Simulation summary

AM05 run on antiperovskite BiMg3N finished: electron effective mass = 0.20 m0
GGA-PBEsol run on BeZnTeSe [Cc] (remark: doubtful) finished: electron effective mass = 0.38 m0
GGA-PBEsol run on BaBi2O6 [P-31m] finished: electron effective mass = 0.44 m0
r2SCAN+D3(BJ)-ATM run on rhombohedral ordered Ga0.4Al0.6N [R3m] finished: electron effective mass = 0.25 m0
r²SCAN run on tetragonal AgAl2LiTe4 [I-4] finished: electron effective mass = 0.21 m0
GGA-PBEsol run on monoclinic Cl4InNaRb2 [P2/m] finished: electron effective mass = 0.64 m0
r2SCAN+D3(BJ)-ATM run on BaCu2TiO3Se [P1] finished: electron effective mass = 1.79 m0
AM05 run on orthorhombic Ga3In2P3Se3 [Pmm2] finished: electron effective mass = 0.11 m0
GGA-PBEsol run on Cd2HgZnTe4 [P-4m2] finished: electron effective mass = 0.03 m0
r²SCAN run on rhombohedral S2Se2TeZn5 [R3m] finished: electron effective mass = 0.16 m0
HSE run on tetragonal Ba2NPSr [P4/mmm] finished: electron effective mass = 0.21 m0
GGA-PBEsol run on AlPSSe3 [P1] finished: electron effective mass = 0.58 m0
r²SCAN run on monoclinic O9PbSn4 [C2] finished: electron effective mass = 1.41 m0
AM05 run on trigonal CdMgSSe [P3m1], at a pressure of 3 GPa finished: electron effective mass = 0.17 m0
AM05 run on trigonal LaLiTe2 [P-3m1] finished: electron effective mass = 0.47 m0
BLYP+D4 run on orthorhombic Be2Cd2STe3 [Pmm2] finished: electron effective mass = 0.16 m0
r2SCAN+SOC run on monoclinic In2N6Sc3Y [P2/m] finished: electron effective mass = 0.32 m0
PBEsol+D3 run on monoclinic F3NSr3 [P2_1/m] finished: electron effective mass = 0.44 m0
r2SCAN+D3(BJ) run on rhombohedral As2S2Se [R-3m] finished: electron effective mass = 0.19 m0
PBEsol+D3(BJ) run on tetragonal Cs2KRbTe2 [P-4m2] finished: electron effective mass = 0.31 m0
GGA-PBEsol run on monoclinic AuCl4K5 [C2/m] (remark: doubtful) finished: electron effective mass = 0.84 m0
r2SCAN+D4 run on monoclinic Ca3LiO4Tl [Cm] finished: electron effective mass = 0.99 m0
GFN1-xTB (tight binding) run on SiGe3C6 [Cm] finished: electron effective mass = 0.38 m0
vdW-DF3-opt2 run on rhombohedral Be2Cd2S3Te [R3m] finished: electron effective mass = 0.19 m0
SCAN+rVV10 run on tetragonal Cu2MgSiTe4 [I-42m] (remark: doubtful) finished: electron effective mass = 0.32 m0
r²SCAN run on rhombohedral Ge5SSe2Te2 [R3m] (remark: doubtful: it relaxed to a cell whose proportions differ from the given one's by over 8%) finished: electron effective mass = 0.24 m0
HSE run on KGaGe [P63/mmc] finished: electron effective mass = 0.32 m0
GGA-PBEsol run on triclinic RbScSeTe [P1] (remark: doubtful) finished: electron effective mass = 0.62 m0
r²SCAN run on tetragonal BGaP2 [P-4m2] finished: electron effective mass = 0.26 m0
SCAN+rVV10 run on triclinic Ga3InS4Te2 [P1] finished: electron effective mass = 0.23 m0
r²SCAN run on monoclinic F6H3K2Na [C2/m] finished: electron effective mass = 0.64 m0
GGA-PBEsol run on beta-strontium carbodiimide [R-3m], at a pressure of 2 GPa finished: electron effective mass = 0.58 m0